Within r2SCAN+rVV10 shifted to the HSE06 gap, C18H24N4O8S2 (No. 2) is found to have a refractive index at 589 nm (at 41° from c) of 1.54, a refractive index at 589 nm (at 39° from b) of 1.84 and a refractive index at 589 nm (at 34° from a) of 1.91.
Within DFT (r2SCAN), recoil-free γ-ray resonance absorption by tin-119 in Ba2MgGa3Sn4 (No. 115) is found to have a mean isomer shift against CaSnO3 or SnO2 of 2.16 mm/s.
YNi2Cu4 (No. 139) was studied in DFT (r2SCAN), where its bulk modulus equals 143 GPa.
Hf4MnIn (No. 15) was studied in DFT (r2SCAN), where its mean Bader charge (Hf) equals 0.83 e, its mean Bader charge (Mn) equals -1.80 e and its mean Bader charge (In) equals -1.50 e.
SrCe2O4 (No. 62) was studied in r2SCAN+U, where its nearest neighbours (Ce–O) equals 2.30 Å and its nearest neighbours (Sr–O) equals 2.68 Å.
PbInAlCl6 (P312) was studied in r2SCAN + SOC, where its valence spin splitting equals 3 meV and its conduction spin splitting equals 290 meV.
Within DFT (r2SCAN), La12Cu5In (No. 71) is found to have a magnetic moment of 0.03 μB per atom.
Cs2Li2PuO6 (No. 166) was studied in DFT (r2SCAN), where its electrons per atom (filled shells, O 2p) equals 4.7 and its band centre from the valence band top (filled shells, O 2p) equals -1.70 eV.
V3W2Si3 (No. 72) was studied in DFT (r2SCAN), where its calculated band gap with spin-orbit coupling equals 0.00 eV.
Within r2SCAN+rVV10, BaAgS2 (No. 123) is found to have a states at the Fermi level of 0.26 per eV per atom.
CoIr2 (No. 63) was studied in DFT (r2SCAN), where its shear modulus equals 172 GPa, its Young's modulus equals 433 GPa, its Poisson ratio equals 0.26, its density equals 18.5 g/cm³, its hydrostatic bulk modulus equals 298 GPa and its universal anisotropy index equals 0.37.
Cu2ZnSiTe2Se2 (No. 42) was studied in DFT (r2SCAN), where its electrons per atom (filled shells, Cu 3d) equals 9.8, its band centre from the valence band top (filled shells, Cu 3d) equals -2.29 eV, its electrons per atom (filled shells, Zn 3d) equals 10, its band centre from the valence band top (filled shells, Zn 3d) equals -7.72 eV, its electrons per atom (filled shells, Si 3p) equals 2.4 and its electrons per atom (filled shells, Te 5s) equals 1.8.
Cr4OF11 (No. 5) was studied in r2SCAN+U, where its magnetic moment equals 0.69 μB per atom.
Ta2Nb5 (No. 12) was studied in DFT (r2SCAN), where its formation energy equals 0.00 eV per atom.
Within r2SCAN+U, SrCo(PO4)2 (C2/m) is found to have a quadrupole coupling size (Co) of 112 MHz, a highest NQR line (Co) of 23.8 MHz, a field gradient Vzz (P) of -2.43 ×10²¹ V/m² and a field gradient's asymmetry (P) of 0.34.
Cu2NiSi (No. 123) was studied in DFT (r2SCAN), where its states at the Fermi level per eV per atom of its element (Cu 3d) equals 0.14, its states at the Fermi level per eV per atom of its element (Ni 3d) equals 0.63 and its states at the Fermi level per eV per atom of its element (Si 3p) equals 0.51.
Within DFT (r2SCAN), Zr4Ti2C3Sb3 (No. 15) is found to have a field gradient Vzz (Ti) of 2.15 ×10²¹ V/m², a field gradient's asymmetry (Ti) of 0.23, a quadrupole coupling size (Ti) of 12.8 MHz and a highest NQR line (Ti) of 2.74 MHz.
La4Cu2N (No. 139) was studied in DFT (r2SCAN), where its reflectance (450 nm) equals 47 %, its reflectance (550 nm) equals 54 %, its reflectance (633 nm) equals 50 % and its reflectance (650 nm) equals 50 %.
Within r2SCAN+U+rVV10, TlCdFe2Cl8 (No. 1) is found to have a magnetic moment of 0.08 μB per atom.
LiMoO2(AsO4) (No. 33) was studied in hybrid DFT (HSE06), where its calculated band gap equals 4.10 eV.
Li2ZnSiTe4 (No. 82) was studied in hybrid DFT (HSE06), where its calculated band gap equals 2.35 eV.
Within r2SCAN+rVV10, Cs2NaTl3I6 (No. 12) is found to have a field gradient Vzz (Cs) of -1.00 ×10²¹ V/m², a field gradient's asymmetry (Cs) of 0.39, a quadrupole coupling size (Cs) of 0.083 MHz, a highest NQR line (Cs) of 0.018 MHz, a field gradient Vzz (Na) of 0.27 ×10²¹ V/m² and a field gradient's asymmetry (Na) of 0.76.
Na2Tl2B10O17 (No. 15) was studied in DFT (r2SCAN), where its elastic constant (C11) equals 61.2 GPa, its elastic constant (C12) equals -7.8 GPa, its elastic constant (C13) equals 24.6 GPa, its elastic constant (C22) equals 94.4 GPa, its elastic constant (C23) equals 4.9 GPa and its elastic constant (C33) equals 74.2 GPa.
Within r2SCAN+rVV10 shifted to the HSE06 gap, C15H9ClO (P21) is found to have a refractive index at 589 nm (at 23° from a) of 1.63, a refractive index at 589 nm (along b) of 2.19 and a refractive index at 589 nm (at 24° from c) of 2.40.